LiYP2Se6 (No. 163); HSEsol; net magnetic moment μ 0.00 Bohr magnetons per atom
Mg3CuAu2In3 (No. 189); r2SCAN; net magnetic moment μ 0.00 Bohr magnetons per atom
RaMnO(BO3) (No. 174); r2SCAN+U+rVV10; net magnetic moment μ 0.00 Bohr magnetons per atom
Tl2TeBr6 (No. 128); PBE; net magnetic moment μ 0.00 Bohr magnetons per atom